Simulation summary

We ran mBJ on Bi2ZnO6 (P42/mnm) and found that its calculated band gap in mBJ is 0.29 eV. Experiment gives Bi2ZnO6 (P42/mnm) an optical gap of 1.53 eV (diffuse reflectance).
When monoclinic Ho₄MgS₇ (Cm) is calculated with hybrid DFT (HSE06) (remark: 4f levels left out), the calculated least direct gap is 2.23 eV.
We ran DFT (r2SCAN) on orthorhombic Zn₂SiS₄ (Pmc2₁) and found that its calculated least direct gap is 3.68 eV.
When tetragonal CoGa₂Se₄ (I4̄) is calculated with DFT (r2SCAN), the density is 5.10 g/cm³, the energy above competing phases is -21 meV/atom and the cohesive energy is 3.54 eV/atom.
When Cd2CrO4 (Fd-3m) is calculated with DFT (PBE), the density is 5.89 g/cm³, the energy above competing phases is 95 meV/atom and the cohesive energy is 3.91 eV/atom.
We ran r2SCAN+rVV10 on monoclinic Li₂Cu₃Mn₅Te₁₀ (P2) and found that its volume is 28.3 Å³ per atom.
We ran vdW-DF-cx on 2H-LiNbSe₂ (P6₃/mmc) and found that its energy of formation is -1.13 eV per atom.
When rhombohedral Tl₂Mn₃Br₈ (R3̄m) is calculated with r2SCAN+U+rVV10, the density is 4.91 g/cm³ and the energy above competing phases is 49 meV/atom.